Simulation summary

According to DFT-r2SCAN, the (331) surface of pyrochlore Gd₂Mn₂O₇ (remark: may be polar) has a surface energy of 1.4 J/m^2.
At the DFT-r2SCAN level, the (100) surface of Ba₃Sr₉Bi₄I₄Br₈ (space group C2/m) (remark: perhaps lowered by a distortion) shows a surface energy of 0.5 J/m^2.
At the DFT (LDA) level, the (001) surface of Ta₆Ga₂Ge₉As (space group C2) shows a surface energy of 1.6 J/m^2.
At the DFT-r2SCAN level, the (101̄2) surface of ScAuGe (space group P6₃mc) shows a surface energy of 1.3 J/m^2.
At the r2SCAN+rVV10 level, the (121) surface of WCd₇As₁₆ (space group I222) (remark: may be polar) shows a surface energy of 0.6 J/m^2.
At the r2SCAN+rVV10 level, the (310) surface of Mg2CdS3 (space group Cmc21) shows a surface energy of 0.7 J/m^2.
At the r2SCAN+rVV10 level, the (121) surface of SrSn₂Se₅ (space group Pbam) (remark: perhaps lowered by a distortion) shows a surface energy of 0.5 J/m^2.
According to DFT-r2SCAN, the (0001) surface of Mo2AuN (space group P-3m1) has a surface energy of 0.9 J/m^2.
At the r2SCAN+rVV10 level, the (100) surface of LiAl5S8 (space group F-43m) shows a surface energy of 0.6 J/m^2.
According to r2SCAN+rVV10, the (130) surface of KLiSc2Te4 (space group Cmcm) has a surface energy of 0.4 J/m^2.
According to DFT-r2SCAN, the (010) surface of Cu₂SiSe₃ (space group Imm2) has a surface energy of 0.3 J/m^2.
At the DFT-r2SCAN level, the (101) surface of TaPt2 (space group Pnma) shows a surface energy of 2.1 J/m^2.
According to DFT-r2SCAN, the (201) surface of LuCoO₃ perovskite (space group Pnma) (without spin polarization) (remark: may be polar) has a surface energy of 2.0 J/m^2.
According to DFT-r2SCAN, the (230) surface of LiBe₂BO₄ (space group Pc) (remark: may be polar) has a surface energy of 1.4 J/m^2.
According to DFT-r2SCAN, the (010) surface of LaMg₂Ru (space group Cmcm) has a surface energy of 1.0 J/m^2.
At the r2SCAN+rVV10 level, the (101) surface of LaGaTe₂ (space group P2₁/m) shows a surface energy of 0.6 J/m^2.
At the DFT-r2SCAN level, the (100) surface of CaCu₃Co₄O₁₂ (space group Im3̄) shows a surface energy of 1.4 J/m^2.
According to DFT-r2SCAN, the (110) surface of Ti₅Ru₈Ge₃ (space group Pm3̄m) (remark: may be polar) has a surface energy of 2.5 J/m^2.
According to DFT-r2SCAN, the (121̄) surface of Ag₉Cu₃V₄O₁₆ (space group P1) has a surface energy of 0.4 J/m^2.
According to r2SCAN+rVV10, the (011) surface of AgCuGaBS₄ (space group P222₁) has a surface energy of 0.6 J/m^2.
At the DFT-r2SCAN level, the (311) surface of Ti₁₆WRu₁₅ (space group Fm3̄m) shows a surface energy of 3.1 J/m^2.
According to DFT-r2SCAN, the (111) surface of NbFeBeAl (space group F4̄3m) (without spin polarization) (remark: may be polar) has a surface energy of 2.6 J/m^2.
At the DFT-r2SCAN level, the (110) surface of Mg24Cd6AuGaS32 (space group P-43m) shows a surface energy of 0.6 J/m^2.
According to r2SCAN+rVV10, the (100) surface of YSb₃Se₆ (space group P2₁/m) has a surface energy of 0.3 J/m^2.
According to DFT-r2SCAN, the (211) surface of MgSi₂O₅ (space group Ima2) has a surface energy of 1.3 J/m^2.
According to DFT-r2SCAN, the (001) surface of Pb₂Ta₂O₇ (space group C2) has a surface energy of 0.3 J/m^2.
At the r2SCAN+rVV10 level, the (001) surface of PtSbAs (space group Pbca) shows a surface energy of 1.1 J/m^2.
At the DFT-r2SCAN level, the (202̄1) surface of MgCo₃B₂ (space group P6/mmm) (without spin polarization) shows a surface energy of 2.5 J/m^2.
At the DFT-r2SCAN level, the (100) surface of Ti₁₃Ni₆Pt₁₂N₆ (space group Pm3̄m) (alternate slab termination) shows a surface energy of 1.9 J/m^2.
According to DFT-r2SCAN, the (011̄8) surface of In₂Te₂Se (space group R3̄m) (remark: perhaps lowered by a distortion) has a surface energy of 0.1 J/m^2.
According to DFT-r2SCAN, the (112) surface of Zr₂Co₂Ga₃Al₇ (space group Cmm2) (without spin polarization) has a surface energy of 1.6 J/m^2.
At the DFT-r2SCAN level, the (101) surface of Sc₃WRu₄ (space group P4/mmm) shows a surface energy of 2.6 J/m^2.